DFT results

Crystal; Symmetry; Theory; Colour CIELAB (L*); Colour CIELAB (a*); Colour CIELAB (b*); Colour CIELAB (C*)
YZr3Ru4; R-3m, No. 166; DFT-r2SCAN; 75; 4; 2; 4
CuAg12In3; P4/mmm, No. 123; DFT-r2SCAN; 93; -2; 13; 13
Ta3Si2; P4/mbm, No. 127; DFT-r2SCAN; 79; -1; 6; 6
Hf2Zr7; P-62m, No. 189; DFT-r2SCAN; 82; 0.00; -1; 1
ScZr2As2; P4/mbm, No. 127; DFT-r2SCAN; 73; 0.00; 3; 3
AuIn3Sn; C2/m, No. 12; DFT-r2SCAN; 91; 0.00; 0.00; 1
Ag7Au2; P-62m, No. 189; DFT-r2SCAN; 97; -5; 14; 14
PaNiBN; P4/nmm, No. 129; DFT-r2SCAN; 74; 3; 3; 4
La2MgBi5; Cmmm, No. 65; r2SCAN+rVV10; 82; 0.00; 1; 1
BaGe2; P-3m1; DFT-r2SCAN; 73; 2; -3; 4
Sr3Pd4Ga2; C2/m, No. 12; DFT-r2SCAN; 79; 2; 9; 10
1T-MoS2; P-3m1; r2SCAN+rVV10; 66; 5; 11; 12